First-principles data

Calculations on the gas-phase reaction WF6 + Si(OH)(NH2)3 → W(OSi(NH2)3)F5 + HF (second reactant: a molecular model of a silanol on nitride; surface modeled: silicon nitride) with PW6B95-D3(BJ)//ωB97X-D3(BJ) (remark: not checked against measurements) yield a ΔH of reaction at 298 K of -36.9 kJ mol⁻¹.
Calculations on the metathesis reaction NbF₅ + TiCl₄ → NbClF₄ + TiCl₃F in the gas phase with PBE0-D3(BJ)//ωB97X-D3(BJ) (remark: not checked against measurements) yield a ΔH of reaction at 298 K of 4.2 kJ mol⁻¹.
Calculations on the In(CH₂)(CH₃)₂ + H₂ abstraction channel of the gas-phase H + In(CH₃)₃ reaction with PBE0-D3(BJ)//ωB97X-D3(BJ) yield a ΔH of reaction at 298 K of -8.1 kJ mol⁻¹.
Calculations on the metathesis reaction WCl₆ + Al(CH₃)₃ → W(CH₃)Cl₅ + Al(CH₃)₂Cl in the gas phase with CCSD(T)//ωB97X-D3(BJ) (remark: not checked against measurements) yield a ΔH of reaction at 298 K of -67.6 kJ mol⁻¹.
With ωB97M(2)//PBE0-D3(BJ), we obtain for the gas-phase reaction AlH(CH3)2 → Al(CH2)(CH3) + H2 (remark: not checked against measurements) a molar reaction enthalpy at 298 K of 274.7 kJ mol⁻¹.
Calculations on the WCl₅ + HCl abstraction channel of the gas-phase H + WCl₆ reaction with CCSD(T)//ωB97X-D3(BJ) (remark: the same calculation in ωB97M-V missed its lab check on transition metals' reaction enthalpies; strong spin-orbit coupling is left out) yield a ΔH of reaction at 298 K of -220.8 kJ mol⁻¹.
Calculations on the gas-phase reaction BiH2(nPr) → BiH3 + propene with CCSD(T)//PBE0-D3(BJ) (remark: not checked against measurements) yield an enthalpy change of the reaction at 298 K of 90.0 kJ mol⁻¹.
Calculations on the gas-phase oxidative addition of SiH₂Cl₂ to RhCl(CO) to form RhH(SiHCl₂)Cl(CO) with PBE0-D3(BJ)//ωB97X-D3(BJ) (remark: the same calculation in ωB97M-V missed its lab check on transition metals' reaction enthalpies) yield a ΔH of reaction at 298 K of -188.3 kJ mol⁻¹.